DFT results

When the reaction AlCl3 → AlCl2* + Cl* at a full inhibitor layer of aniline (bound by aniline → C6H6N* + ½ H2; 2.7 per nm²) on clean tungsten (110) surface (1.48 nm² supercell) is calculated with r2SCAN+rVV10 (remark: the inhibitors move aside, over an unknown barrier), the reacting Al-Cl distance at the transition state is 2.93 Å, the reacting Al-W distance at the transition state is 2.91 Å and the reacting Cl-W distance at the transition state is 3.29 Å.

When the reaction AlCl3 → AlCl2* + Cl* at a full inhibitor layer of (dimethylamino)trimethylsilane (bound by SiMe3(NMe2) → SiC5H14N* + ½ H2; 2.0 per nm²) on clean molybdenum (110) surface (1.54 nm² supercell) is calculated with r2SCAN+rVV10 (remark: the inhibitors move aside, over an unknown barrier), the reacting Al-Cl distance at the transition state is 2.48 Å, the reacting Al-Mo distance at the transition state is 2.82 Å and the reacting Cl-Mo distance at the transition state is 2.59 Å.